Calculated properties

Formula	System	Theory	Remark	Result
Ge(GeH3)3–OH + H3PO4 reaction in water (Ge–O cleavage, cluster model of Ge)	3 extra explicit H2O, [etchant] = 1 M, associative pathway	PBE0-D3(BJ)/SMD//B3LYP-D4	this method missed its lab check; the change with temperature is unreliable; rough, as its top isn't a saddle	lg(k/s⁻¹) per bond from Eyring theory at 80 °C and c(etchant) = 1 mol/L 3.9
bare wurtzite ZnO(10-10)	ordered monolayer of the carboxylic acid C13H26O2 (R-COOH → RCOO* + H*, R = dodecyl, H* on a surface anion)	optB88-vdW on rev-vdW-DF2 geometries	not checked against measurements; a small difference, which magnifies errors	ΔE per added molecule (2.98 → 3.98 molecules/nm², ΔE < 0 favorable) -2.8 eV; ΔE per added molecule (3.98 → 4.47 molecules/nm², ΔE < 0 favorable) -2.8 eV
β-Si3N4(0001) (NH2: 6.0 nm⁻², NH: 6.0 nm⁻²)	band of the symmetric N-H stretch of weakly hydrogen-bonded NH2 bonded to Si (one mode per cell) at the reacting site before the step N-H* + SiHCl3 → N-SiHCl2* + HCl, cell area 1.5 nm²	rev-vdW-DF2	such values missed their lab check in r2SCAN+rVV10	harmonic wavenumber 3392 1/cm
a single Al adatom on W(100)	-	transition-state theory on PBEsol with r²SCAN+rVV10's prefactor	the same calculation in r2SCAN+rVV10 missed its lab check on barriers	Γ_hop per path in the easiest direction at 25 °C 2.3e-11 s⁻¹; Γ_hop per path in the easiest direction at 100 °C 1.2e-06 s⁻¹; Γ_hop per path in the easiest direction at 250 °C 0.31 s⁻¹; Γ_hop per path in the easiest direction at 400 °C 310 s⁻¹
gaseous Mo(iPr)Cl5	name: pentachloro(isopropyl)molybdenum	G0W0@ωB97X-D3(BJ)//ωB97X-D3(BJ)	not checked against measurements	electron binding energy of occupied level 19, numbered downward from the highest with degenerate levels taken together 24.0 eV; electron binding energy of occupied level 20, numbered downward from the highest with degenerate levels taken together 24.8 eV; electron binding energy of occupied level 21, numbered downward from the highest with degenerate levels taken together 25.3 eV; electron binding energy of occupied level 22, numbered downward from the highest with degenerate levels taken together 26.3 eV
α-Al2O3(0001) (hydroxylated, bridging OH: 15.3 nm⁻²)	band of the C-C stretch of CH2 bonded to C and Si (mixed with the C-C stretch of CH3 bonded to C; rock of CH3 bonded to C; the lower in wavenumber of 2 such; one mode per cell) at the reacting site after the step O-H* + Si(nPr)Cl3 → O-Si(nPr)Cl2* + HCl, cell area 1.4 nm²	PBEsol	such values missed their lab check in r2SCAN+rVV10; the product may have lower forms	harmonic wavenumber 886 1/cm
R3m InGaZnO4 with 11.1% of the Ga atoms replaced by Mn (1.4×10²¹ cm⁻³)	Ga and Zn in different layers, q = 0 dopant with periodic images, r2SCAN lattice of the undoped host, site point group m	r2SCAN	not checked against measurements	net magnetic moment per dopant 4 μ_B
gas-phase CH3OH oxidative addition to the (acac)Cu fragment giving (acac)CuH(CH3O)	acac: acetylacetonate	ωB97X-D3(BJ)	a species has a lower, rearranged form	molar reaction entropy ΔrS at T = 298 K and p = 1 bar -165.7 J/(mol K); zero-point energy correction to the reaction enthalpy -1.8 kJ mol⁻¹
Nb ad-cluster of 3 atoms on Ta(110)	lowest-energy isomer identified, without surface reaction	RPBE	the same calculation in r2SCAN+rVV10 missed its lab check	Eb/n relative to isolated adatoms (positive = attractive) 0.48 eV; reaction energy for cluster(N) → cluster(N−1) + isolated adatom, all adsorbed 0.74 eV; excess energy per atom relative to the bulk metal 0.46 eV; cohesive energy per atom of the adsorbed cluster, including its bonding to the surface, vs. free atoms (positive = bound) 5.92 eV
AlN(10-10) with 1 ML NH2 atop surface Al and 1 ML H atop surface N (one per site)	band of the antisymmetric N-C stretch of CH3 bonded to N (mixed with the rock of CH3 bonded to N; the lower in wavenumber of 2 such; one mode per cell) at the reacting site after the step N-H* + Hf(NMe2)4 → N-Hf(NMe2)3* + HNMe2, cell area 0.9 nm²	r²SCAN+rVV10	not checked against measurements; noisy force constants; the product may have lower forms	IR intensity per cell from the dynamic dipole normal to the surface 1.1 km/mol
Ru(dmbd)(CO)3 adsorbed on Ru(10-15) precovered with 5.9 O per nm²	1.69 nm² cell, dmbd: 2,3-dimethylbutadiene	r²SCAN+rVV10//rev-vdW-DF2	the same calculation in rev-vdW-DF2 missed its lab check on clean surfaces; it may split as it lands; the search may have missed a lower arrangement of the layer; it binds differently on the clean surface	ΔΔE_ads vs. clean surface (positive = weaker binding) 1.75 eV
near-interfacial O_i defect in an a-SiO2/a-InGaZnO4 stack	6.2 Å into the amorphous SiO2 from interface 2, bonded to 1 O + 1 Si at charge 0	TASK	one site in one model; shallow levels aren't counted	equilibrium charge state over the entire bandgap of amorphous InGaZnO4 0.00 e